Simulation summary

Q: What does ωB97M-V//r2SCAN+rVV10 give for the ligand transfer F* + SiCl3(CH3) → Cl* + SiFCl2(CH3), which hands Cl to a top Zr atom (originally bonded to 5 F and 3 O) on F-terminated m-ZrO2(-111) (18.0 F nm⁻²) (cell area 1.33 nm²) (remark: r2SCAN+rVV10 missed its lab check on barriers; a higher saddle may lie on the way; the starting site has a lower form; the surface is metastable, as it has a lower form)?
A: The activation barrier (from the adsorbed state) is 0.76 eV, the transition-state energy (relative to the separated reactants) is 0.19 eV, the reverse barrier (from the adsorbed products) is 0.56 eV and the overall barrier (largest rise from any state to a later one, desorption included) is 0.76 eV.

Task: estimate the rev-vdW-DF2//r2SCAN+rVV10 result for the reaction Ti(OiPr)4 → Ti(OiPr)3* + OiPr* (dissociative adsorption) on bare (10-10) surface of wurtzite ZnO (surface supercell of 1.34 nm²) (remark: r2SCAN+rVV10 missed its lab check on barriers; a lower path may exist; crowded by its periodic images).
Answer: activation barrier (from the adsorbed state) 0.81 eV, transition-state energy (relative to the separated reactants) -2.24 eV and reverse barrier 0.04 eV

Q: What does HSE06-D3(BJ)//r2SCAN+rVV10 give for the reaction O-H* + O-Al(NMe2)2* → (O)2Al(NMe2)* + HNMe2 (later ligand exchange; following O-H* + Al(NMe2)3 → O-Al(NMe2)2* + HNMe2; the grafted Al is bonded to one O and one OH of the surface) on amorphous SiO2 with 4.1 OH per nm² (1.45 nm² cell) (remark: r2SCAN+rVV10 missed its lab check on barriers; may be largely strain; one patch of a glass that a learned potential made)?
A: The activation barrier (from the start of the path) is 0.24 eV and the reverse barrier (from the adsorbed products) is 0.65 eV.

Task: estimate the RPBE//r2SCAN+rVV10 result for the reaction SbH2* → SbH* + H* (decomposition of an adsorbed fragment; the group's H moves to a surface Si atom that is three or more bonds from its site, and its Sb atom bonds to a surface Si atom that is bonded to its site) at the two atoms of one dimer (Si-SbH2 and Si-H) on Si(001)-(2×1), bare except at the reaction site (surface supercell of 2.36 nm²) (remark: r2SCAN+rVV10 missed its lab check on barriers; a bare dimer is flat rather than buckled in some state; a spin crossing wasn't calculated; its electronic state is in doubt; the forward barrier counts from a state in which a bond has already changed).
Answer: activation barrier (from an intermediate) 0.69 eV and reverse barrier (from an intermediate) 0.69 eV

Q: What does HSE06-D3(BJ)//r2SCAN+rVV10 with a CCSD(T) cluster correction give for the etch step (*Si)Si(OH)3 + H2O(g) → *SiH + Si(OH)4(g) (H2O breaking the last Si-Si back bond; once the site has reacted with 2 H2O) on dimerized Si0.5Ge0.5(100)-(2×1) with all dimer atoms singly capped by hydrogen (Si site with initial bond lengths Si–O 1.63, 1.64, 1.64 Å and Si–Si 2.35 Å, 2.35 Å bond cleaved, 1.22 nm² cell) (remark: r2SCAN+rVV10 missed its lab check on barriers; one random arrangement of the alloy)?
A: The activation barrier (from the adsorbed state) is 1.37 eV and the transition-state energy (relative to the separated reactants) is 0.98 eV.

Task: estimate the rev-vdW-DF2//r2SCAN+rVV10 result for the etch step *TaO + *F → TaOF(g) (the Ta is an adatom, and takes F from the terrace) on Ta(110) with 7.3 F/nm² on the terrace (cell area 1.23 nm²) (remark: not checked against measurements).
Answer: activation barrier 0.43 eV, reverse barrier (from the adsorbed products) 0.40 eV and overall barrier (largest rise from any state to a later one, desorption included) 4.95 eV

Task: estimate the rev-vdW-DF2//r2SCAN+rVV10 result for the etch step *TiCl2 + *Cl → TiCl3(g) (the Ti is an adatom, and takes Cl from the terrace) on Ti(0001) with 3.4 Cl per nm² on its terrace (1.19 nm² cell) (remark: not checked against measurements; its electronic state is in doubt; r2SCAN+rVV10's magnetism here may be an artefact).
Answer: activation barrier (from an intermediate) 0.74 eV and reverse barrier (from an intermediate) 0.43 eV

Q: What does HSE06-D3(BJ)//r2SCAN+rVV10 give for the reaction O-Co(C5H5)* + H2O → O-Co(OH)* + CpH (co-reactant's ligand exchange; following O-H* + CoCp2 → O-Co(C5H5)* + CpH; the grafted Co is bonded to one O and two OH of the surface) on hydroxylated α-Al2O3(0001) with 15.3 bridging OH/nm² (surface supercell of 1.37 nm²) (remark: r2SCAN+rVV10 missed its lab check on barriers; a higher saddle may lie on the way; the reference surface isn't in its lowest form; the reference surface relaxed to a lower form; the surface rearranged as it relaxed)?
A: The activation barrier (from the adsorbed state) is 1.24 eV, the transition-state energy (relative to the separated reactants) is 0.59 eV, the reverse barrier (from the adsorbed products) is 0.16 eV and the overall barrier (largest rise from any state to a later one, desorption included) is 1.51 eV.

Task: estimate the rev-vdW-DF2//r2SCAN+rVV10 result for the reaction GeH4(g) + H* → GeH3* + H2(g) (exchange with a surface group; the molecule's H atom bonds to the surface group's H atom, and the rest of the molecule stays on the surface) at a surface N adatom on H-covered InN(0001)-2×2 with N adatoms (1.30 nm² cell) (remark: not checked against measurements).
Answer: activation barrier (from the adsorbed state) 1.53 eV, transition-state energy (relative to the separated reactants) 1.28 eV, reverse barrier (from an intermediate) 2.11 eV and overall barrier (largest rise from any state to a later one, desorption included) 1.53 eV

Task: estimate the HSE06-D3(BJ)//r2SCAN+rVV10 result for the reaction PH3(g) + Cl* → PH2* + HCl(g) (exchange with a surface group; the two bonds swap partners) at a surface Ge atom on chlorine-terminated Ge(001)-2×1 surface (surface supercell of 2.56 nm²) (remark: not checked against measurements).
Answer: activation barrier (from the adsorbed state) 0.44 eV, transition-state energy (relative to the separated reactants) 0.25 eV, reverse barrier (from the adsorbed products) 0.30 eV and overall barrier (largest rise from any state to a later one, desorption included) 0.44 eV

Q: What does HSE06-D3(BJ)//r2SCAN+rVV10 give for the reaction AlCH3(g) + H* → AlH(CH3)* (insertion in a surface bond) at a surface C atom at a step's edge on H-passivated 4H-SiC(0001) surface with bilayer steps (surface supercell of 2.62 nm²) (remark: not checked against measurements; a barrierless path may exist)?
A: The activation barrier (from the adsorbed state) is 1.37 eV, the transition-state energy (relative to the separated reactants) is 0.89 eV, the reverse barrier is 2.37 eV and the overall barrier (largest rise from any state to a later one) is 1.37 eV.

Q: What does RPBE//r2SCAN+rVV10 give for the ligand transfer O* + NbCl5 → O-NbCl4* + Cl*, which hands Cl to a top Mg atom (originally bonded to 5 O) on clean MgO(100) surface (cell area 1.41 nm²) (remark: not checked against measurements; a higher saddle may lie on the way; the ligand ends on another atom; the saddle may be that of another motion)?
A: The activation barrier (from the adsorbed state) is 1.13 eV, the transition-state energy (relative to the separated reactants) is 0.12 eV and the reverse barrier is 0.03 eV.

Q: What does HSE06-D3(BJ)//r2SCAN+rVV10 give for the ligand transfer Cl* + Hdmae → dmae* + HCl (dmae = 2-dimethylaminoethoxide), which hands dmae to a top Ni atom (originally bonded to 5 Cl) on NiCl2(10-14) surface (cell area 1.44 nm²) (remark: r2SCAN+rVV10 missed its lab check on barriers; a higher saddle may lie on the way; a lower path may exist; the barrier may be largely the molecule's release from another site)?
A: The activation barrier (from the adsorbed state) is 1.72 eV, the transition-state energy (relative to the separated reactants) is 0.34 eV and the reverse barrier (from the adsorbed products) is 0.89 eV.

Task: estimate the RPBE//r2SCAN+rVV10 result for the reaction MoO2Cl* → MoO2* + Cl* (further dissociation; following MoO2Cl2 → MoO2Cl* + Cl*; the grafted Mo is bonded to one N and one Ta of the surface) on bare cubic TaN(100), distorted (surface supercell of 1.54 nm²) (remark: not checked against measurements; a higher saddle may lie on the way; its electronic state is in doubt; other bonds change too; the forward barrier counts from a state in which a bond has already changed; the ideal slab's distortion is peculiar to this cell; the saddle covers only a later part of the step; the saddle may be that of another motion; the starting surface has a lower form).
Answer: activation barrier (from the start of the path) 0.04 eV

Task: estimate the RPBE//r2SCAN+rVV10 result for the etch step (*N)2(*NH)SiF + Cl(g) → (*N)2SiClF + *NH• (Cl• breaking the Si-N back bond (to *NH), from the Si side) on β-Si3N4(0001) slab whose surface carries 6.0 F atoms and 6.0 NH species per nm² (cell area 1.50 nm²) (remark: r2SCAN+rVV10 missed its lab check on barriers; a higher saddle may lie on the way; a lower path may exist; any barrier to the etchant's arrival is left out; semilocal DFT tends to lower or remove radicals' barriers; the gas has taken charge in one state, which semilocal DFT tends to put too low; the saddle covers only a later part of the step; the saddle may be that of another motion).
Answer: activation barrier (from the adsorbed state) 4.26 eV and overall barrier (largest rise from any state to a later one) 4.26 eV

Task: estimate the ωB97M-V//r2SCAN+rVV10 result for the etch step SF4(g) → F (on 1 W) + SF3 (on 1 O) (SF4 breaking its S-F bond) on pristine monoclinic WO3(001) (cell area 1.08 nm²) (remark: not checked against measurements; a higher saddle may lie on the way).
Answer: activation barrier (from the adsorbed state) 1.56 eV, transition-state energy (relative to the separated reactants) 0.62 eV, reverse barrier 0.82 eV and overall barrier (largest rise from any state to a later one) 1.56 eV